DFT results

formula & system & theory & remark & BE(W 4f7/2) relative to the Fermi edge with single-line experimental calibration [eV] & W 4f7/2 CLS relative to the substrate component [eV] & initial-state contribution to the substrate-referenced tungsten 4f7/2 binding-energy shift [eV] & final-state term of ΔEB(W 4f7/2) relative to the substrate peak [eV] \\
\hline
O(2×1)/W(110) with threefold-hollow adsorption at θ_O = 0.5 & surface W atom (bonded to 2 O and 10 W, and to Zn of the adsorbate; 1.2 Å below the adsorbate-free surface's top heavy atom) beside the adsorbed product of the step ZnEt2 → ZnEt* + Et*, coverage 0.88 per nm² & r2SCAN ΔSCF on r2SCAN+rVV10 geometries & its lab check passed, but had no case like this; the product may have lower forms & 31.71 & 0.32 & 0.41 & -0.09 \\